Simulation summary

DFT-LDA run on BaZrO3 perovskite (2 Ga_Zr + 1 O vacancy per 8 f.u.), lowest-energy arrangement found, fully relaxed cell, space group Amm2, pseudocubic a ≤ b ≤ c (remark: not checked against measurements; includes local shifts around the defects) finished: mean Zr polar displacement along the a axis = 0.004 Å, average Zr polar off-centering along b = 0.004 Å, avg. Zr polar shift ∥ c = 0.000 Å, ionic polarisation using formal charges = 0.6 μC/cm2
r2SCAN+rVV10 run on BaZrO3 perovskite (1 Y replacing Zr, 1 H interstitial, 8-f.u. cell), lowest-energy configuration found, zero stress, space group P1, pseudocubic axes with a ≤ b ≤ c (remark: not checked against measurements; includes local shifts around the defects) finished: mean Zr polar displacement along the a axis = 0.014 Å, average Zr polar off-centering along b = 0.013 Å, avg. Zr polar shift ∥ c = 0.000 Å
r2SCAN+rVV10 run on SrZrO3 perovskite (1 Al replacing Zr, 1 H interstitial, 8-f.u. cell), lowest-energy configuration found, zero stress, space group P1, pseudocubic axes with a ≤ b ≤ c (remark: not checked against measurements; includes local shifts around the defects) finished: mean Zr polar displacement along the a axis = 0.014 Å, average Zr polar off-centering along b = 0.004 Å, avg. Zr polar shift ∥ c = 0.005 Å
GGA-PBEsol run on perovskite BaZrO3 with 1 La for Ba and 1 Li for Ba in 8 formula units, lowest arrangement found, stress-free, space group Pm, pseudocubic axes a ≤ b ≤ c (remark: not checked against measurements; includes local shifts around the defects) finished: mean Zr polar displacement along the a axis = 0.000 Å, average Zr polar off-centering along b = 0.019 Å, avg. Zr polar shift ∥ c = 0.032 Å